With r²SCAN, we obtain for Mn₂AlCr₃Se₈ [R3̄m] (300 K) an a-axis lattice thermal conductivity of 9.8 W/m·K, a b-axis lattice thermal conductivity of 9.8 W/m·K and a lattice thermal conductivity κ_l in the c direction of 9.3 W/m·K.
With r²SCAN and r²SCAN+rVV10, we obtain for SnGeS₂ [Pmc2₁] an optical dielectric constant of 11.9, an ionic dielectric constant of 14.0, an optical refractive index of 3.45, a linear birefringence of 0.207, a reflectance R (hν < E_g) of 0.303 and an optical polarizability of 17.0 Å³ per formula unit.
Calculations on ZrMoO4 [I41/amd] with r²SCAN+U yield an energy above the ground-state hull of 46 meV atom⁻¹ and a mass density of 6.60 g/cc.
Calculations on Sr₂Zn₂O₂TeS [P3m1] with r²SCAN (remark: signs depend on the cell's orientation) yield a linear electrooptic coefficient r33 (ionic term) of -1.43 pm/V, a linear electrooptic coefficient r51 (ionic term) of -0.58 pm/V, a linear electrooptic coefficient r13 (ionic term) of -0.42 pm/V and a linear electrooptic coefficient r22 (ionic term) of 0.39 pm/V.
Calculations on Ti3IrO [I4/mcm] with r²SCAN (remark: has imaginary modes; without LO-TO splitting) yield a highest optical phonon frequency at Γ of 572 1/cm.
With r²SCAN, we obtain for MoRu₃ [P6̄m2] an rms displacement of Mo along c at 298 K of 0.063 Å, a Mo RMS displacement ⊥ c at 298 K of 0.067 Å, an rms displacement of Ru along c at 298 K of 0.058 Å and a Ru RMS displacement ⊥ c at 298 K of 0.054 Å.
With r²SCAN, we obtain for ordered Zr₀.₅Ti₀.₅N [P4/mmm] (remark: without LO-TO splitting) a highest optical phonon frequency at Γ of 569 1/cm.
Calculations on Ba2MgZrSe5 [Cmc21] (at 300 K) with r²SCAN+rVV10 yield a phononic part of the thermal conductivity of 1.0 W/m·K, a lattice thermal conductivity without isotope scattering of 1.1 W/m·K, a lattice thermal conductivity κ_L for 100 nm grains of 0.86 W/m·K, a thermal diffusivity of the lattice of 0.75 mm²/s, a constant-volume volumetric heat capacity ρc_v of 1.40 MJ/(m³ K) and a heat-capacity-weighted relative anharmonic linewidth (% of phonon frequency) of 4.3.
With r²SCAN, we obtain for Mg₃V₂O₈ [Cmce] a frequency of the most intense Raman mode of 883 1/cm, a percentage contribution of the strongest mode to the total integrated Raman intensity of 45, an absolute Raman scattering efficiency of the strongest line of 260 ×10⁻⁹ per cm per sr, a sum of the scattering efficiencies of all Raman lines of 560 ×10⁻⁹ per cm per sr and an average high-frequency dielectric constant ε_∞ of 3.56.
Calculations on hole carriers in Al₅P₃Se₃ [Pmm2] with HSE06 + SOC yield a 300 K Seebeck coefficient when doped to 1e+18 carriers per cubic centimeter of 551 uV/K, a 300 K Seebeck coefficient when doped to 1e+19 carriers per cubic centimeter of 353 uV/K, a 300 K Seebeck coefficient when doped to 1e+20 carriers per cubic centimeter of 159 uV/K and a 300 K Seebeck coefficient when doped to 1e+21 carriers per cubic centimeter of 30 uV/K.
Calculations on Sr₂ZnSbN [P2₁/m] (600 K) with r²SCAN+rVV10 yield an a-axis lattice thermal conductivity of 1.5 W/m·K, a b-axis lattice thermal conductivity of 2.0 W/m·K and a lattice thermal conductivity κ_l in the c direction of 1.1 W/m·K.
Calculations on CaRuO₃ [Cmcm] (300 K) with r²SCAN yield a median group velocity of heat-carrying phonons along the direction of highest thermal conductivity of 3.1 km s⁻¹ and a median phonon lifetime (heat-carrying modes, κ_max direction) of 5.4 ps.
With r²SCAN+U and HSE06, we obtain for perovskite RbMnF₃ a highest LO frequency of the IR-active modes of 466 1/cm.
Calculations on La₃YFe₄O₁₂ [Pm] with r²SCAN+U and HSE06 yield a maximum longitudinal piezoelectric stress coefficient of 0.43 C/m², a largest longitudinal piezoelectric charge coefficient of 2.3 pC/N, a maximum shear piezoelectric coefficient d of 4.2 pC/N, a hydrostatic d coefficient magnitude of 0.5 pC/N, a largest longitudinal piezoelectric voltage constant of 8.7 mV m/N and a highest thickness coupling coefficient k_t² of 0.2 %.
Calculations on Cu₂FeSiSe₄ [I4̄2m] with r²SCAN (remark: without LO-TO splitting) yield a highest optical phonon frequency at Γ of 396 1/cm.
With HSE06, we obtain for YTiF6 [Immm] an optical dielectric constant of 1.98, an optical refractive index of 1.41, a linear birefringence of 0.002, a reflectance R (hν < E_g) of 0.029 and an optical polarizability of 8.41 Å³ per formula unit.